Computed values

compound; system; method; remark; Fermi level, counted upwards from the conduction band minimum, at which the ion takes two electrons and parts into a neutral O vacancy and a distant ion (charge +1) [eV]
F on O's site in amorphous In-Ga-Zn oxide (In:Ga:Zn = 5:1:6); at an O site originally bonded to Zn at 1.99 Å, In at 2.05 Å, Zn at 2.12 Å, In at 2.31 Å; hybrid DFT (HSE06); "a learned potential made the glass; not checked against measurements; one site in one model"; 0.71
substitutional Cl at the O site in a-InGaZnO with In:Ga:Zn = 1:3:6; where the host O had one 1.84 Å bond to Ga and three bonds to Zn of 1.99, 2.01 and 2.07 Å; hybrid DFT (HSE06); "a learned potential made the glass; not checked against measurements; one site in one model"; 0.27
F on O's site in amorphous In-Ga-Zn oxide (In:Ga:Zn = 3:1:2); at an O site originally bonded to Zn at 1.96 Å, Zn at 2.05 Å, In at 2.11 Å, In at 2.31 Å; HSE06 (relaxed in HSE06); "a learned potential made the glass; not checked against measurements; one site in one model"; 0.92
F on O's site in amorphous Ga-Zn oxide (Ga:Zn = 1:5); at an O site originally bonded to Zn at 1.96 Å, Zn at 2.00 Å, Zn at 2.02 Å, Zn at 2.03 Å; DFT (r2SCAN); "a learned potential made the glass; not checked against measurements; one site in one model"; 0.47
substitutional Cl at the O site in a-InGaZnO with In:Ga:Zn = 3:2:1; averaged over sites; DD-PBE0; "a learned potential made the glass; not checked against measurements; some of the neutral vacancies are shallow in r2SCAN, and may ionise in a larger cell"; 0.34
O-site Cl dopant in a-InGaZnO4 (3 K/ps quench); O site with bonds of 1.88 Å to Ga, 2.02 and 2.10 Å to Zn and 2.29 Å to In before substitution; HSE06 (relaxed in HSE06); "a learned potential made the glass; not checked against measurements; one site in one model; includes a lasting rearrangement of the glass"; 0.59
amorphous indium gallium oxide (1:1 In:Ga) with one O replaced by F; on a host O site, original nearest neighbours Ga (1.84 Å), Ga (1.86 Å) and In (2.08 Å); HSE06 (relaxed in HSE06); "a learned potential made the glass; not checked against measurements; one site in one model"; 0.64
substitutional F at the O site in a-InGaZnO with In:Ga:Zn = 2:1:1; where the host O had one 1.97 Å bond to Zn and three bonds to In of 2.16, 2.18 and 2.26 Å; hybrid DFT (HSE06); "a learned potential made the glass; not checked against measurements; one site in one model"; 0.81
F on O's site in amorphous In2O3; at an O site originally bonded to In at 2.06 Å, In at 2.13 Å, In at 2.21 Å, In at 2.44 Å; hybrid DFT (HSE06); "a learned potential made the glass; not checked against measurements; one site in one model"; 0.53
F on O's site in amorphous In-Ga-Zn oxide (In:Ga:Zn = 1:1:4); at an O site originally bonded to Ga at 1.85 Å, Ga at 1.85 Å, Zn at 1.92 Å; HSE06 (relaxed in HSE06); "a learned potential made the glass; not checked against measurements; one site in one model"; 0.64
substitutional Cl at the O site in a-InGaZnO with In:Ga:Zn = 10:1:1; averaged over sites; HISS; "a learned potential made the glass; not checked against measurements; the sites that gave a value needn't be typical; some of the neutral vacancies are shallow in r2SCAN, and may ionise in a larger cell"; 0.32
Cl on O's site in amorphous In-Ga-Zn oxide (In:Ga:Zn = 3:1:1); at an O site originally bonded to Zn at 1.96 Å, Zn at 2.06 Å, In at 2.08 Å, Zn at 2.14 Å; hybrid DFT (HSE06); "a learned potential made the glass; not checked against measurements; one site in one model"; 0.80